First-principles data

At the ωB97M-V//ωB97X-D3(BJ) level, gaseous SeBr2 (name: selenium dibromide) (remark: not checked against measurements) shows a vertical IE of 9.04 eV, an adiabatic IE of 8.96 eV, a vertical first electron affinity of 1.06 eV, an EA (adiabatic) of 2.45 eV and a VDE of the anion of 3.76 eV. According to B2GP-PLYP-D3(BJ)//ωB97X-D3(BJ), gaseous CoH(CO)3 (name: tricarbonylhydridocobalt) (remark: not checked against measurements; the double hybrid and the other functionals disagree) has a vertical IE of 8.61 eV and an adiabatic IE of 8.60 eV. At the r2SCAN-D4//ωB97X-D3(BJ) level, gaseous Ti(NH2)2(NMe2)2 (name: diamidobis(dimethylamido)titanium) (remark: not checked against measurements) shows a vertical IE of 7.29 eV, an adiabatic IE of 6.68 eV, an EA (adiabatic) of 0.00 eV and a VDE of the anion of 0.48 eV. At the B2GP-PLYP-D3(BJ)//ωB97X-D3(BJ) level, gaseous BCl(NH3) (name: amminechloroboron) (remark: not checked against measurements) shows a vertical IE of 7.10 eV and an adiabatic IE of 6.43 eV. According to r2SCAN-D4//ωB97X-D3(BJ), gaseous CH2=NH (name: methanimine) (remark: this method's mean absolute error is over its lab check's limit) has a vertical IE of 10.45 eV. According to PBE0-D3(BJ)//ωB97X-D3(BJ), gaseous Ir(Me-amd) (name: (N,N'-dimethylacetamidinato)iridium) (remark: not checked against measurements) has a vertical IE of 6.05 eV, an adiabatic IE of 5.94 eV, a vertical first electron affinity of 0.29 eV, an adiabatic electron affinity (anion optimises to a rearranged structure) of 0.78 eV and a vertical photodetachment energy of the anion in its rearranged form of 1.34 eV. At the B2GP-PLYP-D3(BJ)//ωB97X-D3(BJ) level, gaseous Ni(NH3) (name: amminenickel) (remark: not checked against measurements; a ground state's spin is unsure; not a one-electron transition, so may not be a spectrum's first strong band) shows a vertical IE of 5.70 eV and a vertical first electron affinity of 0.31 eV. According to PBE0-D3(BJ)//ωB97X-D3(BJ), gaseous Ir(acac)(CO) (name: (acetylacetonato)(carbonyl)iridium) (remark: not checked against measurements) has a vertical IE of 7.52 eV, an adiabatic IE of 7.41 eV, a vertical first electron affinity of 1.15 eV, an EA (adiabatic) of 1.58 eV and a VDE of the anion of 2.21 eV.